We ran DFT-LDA on perovskite SrZrO3 with 1 Y for Zr and 1 Nb for Zr in 8 formula units (lowest arrangement found, stress-free, space group P-1, pseudocubic axes a ≤ b ≤ c, single domain at 0 K and fixed strain) (remark: the same calculation in r2SCAN+rVV10 missed its lab check) and found that its smallest principal component of the static permittivity tensor is 31.1, its intermediate principal value of the static permittivity tensor is 45.5 and its highest principal value of the static permittivity tensor is 51.6. We ran DFT-LDA on perovskite-type SrZrO3 co-doped on the Zr sublattice with 1 Al and 1 Nb per 8 formula units (lowest arrangement found, stress-free, space group P-1, pseudocubic axes a ≤ b ≤ c, single domain at 0 K and fixed strain) (remark: the same calculation in r2SCAN+rVV10 missed its lab check) and found that its smallest principal component of the static permittivity tensor is 33.2, its intermediate principal value of the static permittivity tensor is 33.7 and its highest principal value of the static permittivity tensor is 78.1. We ran DFT-LDA on the Ruddlesden-Popper form of Ca4Zr3O10 ((001) film at -2% biaxial strain, space group P21/c, the ideal Ruddlesden-Popper cell's axes a ≤ b, single domain at 0 K and fixed strain) (remark: not checked against measurements; the Ruddlesden-Popper cell can't hold tilts that may lower it) and found that its smallest principal component of the static permittivity tensor is 23.0, its intermediate principal value of the static permittivity tensor is 27.8 and its highest principal value of the static permittivity tensor is 45.8. We ran DFT-LDA on Cd-alloyed BaTiO3 perovskite with 1 Cd on the Ba sublattice per 8 formula units (stress-free, space group Amm2, pseudocubic axes a ≤ b ≤ c, single domain at 0 K and fixed strain) (remark: the same calculation in r2SCAN+rVV10 missed its lab check; a very soft mode makes the permittivity uncertain along one axis; functionals disagree over twofold along one direction; functionals give different space groups; the cell is polar, so this may be a frozen ferroelectric's response; one mode may be slightly unstable) and found that its smallest principal component of the static permittivity tensor is 36.2, its intermediate principal value of the static permittivity tensor is 93.8 and its highest principal value of the static permittivity tensor is 520. We ran GGA-PBEsol on perovskite CaTiO3 with 2 In substituting for Ti and 1 O vacancy per 8 formula units (lowest arrangement found, stress-free, space group P1, pseudocubic axes a ≤ b ≤ c, single domain at 0 K and fixed strain) (remark: the same calculation in r2SCAN+rVV10 missed its lab check; the cell is polar, so this may be a frozen ferroelectric's response; r2SCAN+rVV10 overestimates undoped CaTiO3's permittivity) and found that its smallest principal component of the static permittivity tensor is 48.4, its intermediate principal value of the static permittivity tensor is 67.1 and its highest principal value of the static permittivity tensor is 71.7. When a coherent, periodic (111) multilayer of perovskite-phase BaTiO3 and BaZrO3 (3 and 1 cation planes in turn, stress-free, space group Cm, pseudocubic axes a ≤ b ≤ c, single domain at 0 K and fixed strain) is calculated with DFT-LDA (remark: the same calculation in r2SCAN+rVV10 missed its lab check; functionals give different space groups; the cell is polar, so this may be a frozen ferroelectric's response), the smallest principal component of the static permittivity tensor is 123, the intermediate principal value of the static permittivity tensor is 190 and the highest principal value of the static permittivity tensor is 510. When a SrZrO3-based perovskite alloy with 1 Mg on the Zr sublattice and 2 La on the Sr sublattice per 8 formula units (lowest arrangement found, stress-free, space group P1, pseudocubic axes a ≤ b ≤ c, single domain at 0 K and fixed strain) is calculated with GGA-PBEsol (remark: the same calculation in r2SCAN+rVV10 missed its lab check; the cell is polar, so this may be a frozen ferroelectric's response), the smallest principal component of the static permittivity tensor is 31.8, the intermediate principal value of the static permittivity tensor is 32.5 and the highest principal value of the static permittivity tensor is 36.6. We ran r²SCAN+rVV10 with PBEsol's Born charges and ε∞ on a (100) superlattice of anatase TiO2 and ZrO2 (3 and 1 cation planes in turn, stress-free, space group P21/m, the ideal anatase cell's axes, single domain at 0 K and fixed strain) (remark: this method missed its lab check) and found that its smallest principal component of the static permittivity tensor is 24.3, its intermediate principal value of the static permittivity tensor is 61.1 and its highest principal value of the static permittivity tensor is 74.8. When a coherent, periodic (111) multilayer of perovskite-phase SrTiO3 and BaZrO3 (1 and 1 cation planes in turn, stress-free, space group P1, pseudocubic axes a ≤ b ≤ c, single domain at 0 K and fixed strain) is calculated with GGA-PBEsol (remark: the same calculation in r2SCAN+rVV10 missed its lab check; a very soft mode makes the permittivity uncertain normal to the layers; its symmetry isn't settled; omits the quantum motion that keeps real SrTiO3 non-polar), the smallest principal component of the static permittivity tensor is 89.7, the intermediate principal value of the static permittivity tensor is 175 and the highest principal value of the static permittivity tensor is 250. When the Ruddlesden-Popper form of Sr4Zr3O10 ((001) film at +2% biaxial strain, space group P21/c, the ideal Ruddlesden-Popper cell's axes a ≤ b, single domain at 0 K and fixed strain) is calculated with DFT-LDA (remark: not checked against measurements; the Ruddlesden-Popper cell can't hold tilts that may lower it), the smallest principal component of the static permittivity tensor is 19.1, the intermediate principal value of the static permittivity tensor is 32.8 and the highest principal value of the static permittivity tensor is 46.9. When rutile TiO2 with 2 W for Ti and 1 Ti vacancy in 16 formula units (lowest arrangement found, stress-free, space group Fmmm, the ideal rutile cell's axes a ≤ b, single domain at 0 K and fixed strain) is calculated with DFT-LDA (remark: the same calculation in r2SCAN+rVV10 missed its lab check; functionals disagree on whether it's polar; undoped rutile TiO2 comes out much too soft), the smallest principal component of the static permittivity tensor is 141, the intermediate principal value of the static permittivity tensor is 159 and the highest principal value of the static permittivity tensor is 288. When perovskite-type BaTiO3 co-doped on the Ti sublattice with 1 Mg and 2 Nb per 8 formula units (lowest arrangement found, stress-free, space group Cm, pseudocubic axes a ≤ b ≤ c, single domain at 0 K and fixed strain) is calculated with r²SCAN+rVV10 with PBEsol's Born charges and ε∞ (remark: this method missed its lab check; the cell is polar, so this may be a frozen ferroelectric's response), the smallest principal component of the static permittivity tensor is 36.2, the intermediate principal value of the static permittivity tensor is 53.2 and the highest principal value of the static permittivity tensor is 113.